Simulation summary

Rb2SeBr4 (I4/mmm, #139) | SevenNet-l3i5 (machine-learned potential) | wavenumber of the lowest-lying optical phonon at the Brillouin zone centre (negative if imaginary): 24.52 cm⁻¹
ZnRhIrTa (I-4m2, #119), +0.75% uniaxial deformation along [001] | HSE06 hybrid DFT | wavenumber of the lowest-lying optical phonon at the Brillouin zone centre (negative if imaginary): 133.0 cm⁻¹
rhombohedral boron nitride, P = 4.5 GPa | GFN1-xTB (tight binding) | wavenumber of the lowest-lying optical phonon at the Brillouin zone centre (negative if imaginary): 610.9 cm⁻¹
BeHgMgS3 (Imm2, #44), ε_biax = -4.5% in the (001) plane, all other strains zero | HSE06 hybrid DFT | wavenumber of the lowest-lying optical phonon at the Brillouin zone centre (negative if imaginary): 17.87 cm⁻¹
Pd4SiGe (Imma) | DFT (PBEsol) | wavenumber of the lowest-lying optical phonon at the Brillouin zone centre (negative if imaginary): 34.30 cm⁻¹
ScY2Mg3 (P4/mmm, #123) | PET-OMAD-S (machine-learned potential) | wavenumber of the lowest-lying optical phonon at the Brillouin zone centre (negative if imaginary): 88.27 cm⁻¹
SnGeSi6 (Pmm2, #25), P = 4 GPa | PET-OMAD-S (machine-learned potential) | wavenumber of the lowest-lying optical phonon at the Brillouin zone centre (negative if imaginary): 56.16 cm⁻¹
Pt2Si (I4/mmm), -2% uniaxial strain along [001] | MACE-MPA-0 (machine-learned potential) | wavenumber of the lowest-lying optical phonon at the Brillouin zone centre (negative if imaginary): 145.6 cm⁻¹
PtIr (R-3m, #166) | SevenNet-l3i5 (machine-learned potential) | wavenumber of the lowest-lying optical phonon at the Brillouin zone centre (negative if imaginary): 52.77 cm⁻¹
Ga5FeHf (P4/mmm, #123), -1.2% uniaxial deformation along [100] | HSE06 hybrid DFT | wavenumber of the lowest-lying optical phonon at the Brillouin zone centre (negative if imaginary): 100.8 cm⁻¹
CrB3 (R-3m, #166), constrained to the ReB3 lattice | DFT (PBEsol) | wavenumber of the lowest-lying optical phonon at the Brillouin zone centre (negative if imaginary): 190.6 cm⁻¹
L12 Rh3Ti | DFT-LDA | wavenumber of the lowest-lying optical phonon at the Brillouin zone centre (negative if imaginary): 175.8 cm⁻¹